Simulation summary

PBEsol gives Y on Ga's site in beta-Ga2O3 [C2/m] (octahedral Ga site, neutral) an Y self-force constant along the softest principal axis of 13.6 eV/Å², an intermediate principal on-site spring constant k_mid of yttrium of 19.3 eV/Å² and an on-site spring constant k_max of yttrium in the direction of greatest stiffness of 22.6 eV/Å².
HSE06 gives substitutional yttrium on the hafnium site in monoclinic hafnium dioxide [P2₁/c, #14] (in the q = -1 charge state) an Y self-force constant along the softest principal axis of 18.3 eV/Å², an intermediate principal on-site spring constant k_mid of yttrium of 20.9 eV/Å² and an on-site spring constant k_max of yttrium in the direction of greatest stiffness of 22.1 eV/Å².
HSE06 predicts that Y on Si's site in 4H-SiC [P63mc] (4H polytype, quasi-cubic (k) Si site, charge -1) (remark: from a small supercell, whose images affect the defect strongly) has an Y self-force constant along the softest principal axis of 19.8 eV/Å², an intermediate principal on-site spring constant k_mid of yttrium of 23.0 eV/Å² and an on-site spring constant k_max of yttrium in the direction of greatest stiffness of 23.0 eV/Å².
r²SCAN gives substitutional yttrium on the boron site in zinc blende boron monophosphide [F4̄3m, #216] (neutral charge state, relaxed off-site Y configuration) an Y self-force constant along the softest principal axis of 9.4 eV/Å², an intermediate principal on-site spring constant k_mid of yttrium of 25.7 eV/Å² and an on-site spring constant k_max of yttrium in the direction of greatest stiffness of 25.7 eV/Å².
PBEsol gives Y on Al's site in wurtzite AlN [P63mc] (neutral) an Y self-force constant along the softest principal axis of 19.3 eV/Å², an intermediate principal on-site spring constant k_mid of yttrium of 23.8 eV/Å² and an on-site spring constant k_max of yttrium in the direction of greatest stiffness of 23.8 eV/Å².
HSE06 gives substitutional yttrium on the boron site in zinc blende boron nitride (charge state q = 0) (remark: from a small supercell, whose images affect the defect strongly) a direction-independent on-site spring constant k of yttrium of 38.5 eV/Å².
PBEsol predicts that substitutional yttrium on the zinc site in IGZO (ZnInGaO₄) [R3m, #160] (modeled as ordered, charge state q = +1) (remark: its small supercell probably lowers the symmetry) has an Y self-force constant along the softest principal axis of 17.6 eV/Å², an intermediate principal on-site spring constant k_mid of yttrium of 17.7 eV/Å² and an on-site spring constant k_max of yttrium in the direction of greatest stiffness of 21.2 eV/Å².
r²SCAN gives Y on Ga's site in zinc-blende GaAs [F-43m] (neutral) a direction-independent on-site spring constant k of yttrium of 10.4 eV/Å².
r²SCAN gives yttrium at a substitutional site in cubic diamond (carbon) (uncharged, spin magnetic moment 1 μB) (remark: rough, as a distortion around the defect is nearly unstable) an Y self-force constant along the softest principal axis of 19.4 eV/Å², an intermediate principal on-site spring constant k_mid of yttrium of 34.3 eV/Å² and an on-site spring constant k_max of yttrium in the direction of greatest stiffness of 50.3 eV/Å².
PBEsol gives Y on Si's site in diamond cubic Si [Fd-3m] (charge -1, Y relaxed off the site) (remark: from a small supercell, whose images affect the defect strongly; rough, as it relaxed to another structure than r2SCAN's; that move may be an artifact of one k-point; rough, as its distortion may be an artifact of one k-point) an Y self-force constant along the softest principal axis of 4.4 eV/Å², an intermediate principal on-site spring constant k_mid of yttrium of 5.6 eV/Å² and an on-site spring constant k_max of yttrium in the direction of greatest stiffness of 11.4 eV/Å².
PBEsol gives substitutional yttrium on the zinc site in zinc(II) oxide (ZnO) (in the q = +1 charge state) an Y self-force constant along the softest principal axis of 15.4 eV/Å², an intermediate principal on-site spring constant k_mid of yttrium of 19.4 eV/Å² and an on-site spring constant k_max of yttrium in the direction of greatest stiffness of 19.5 eV/Å².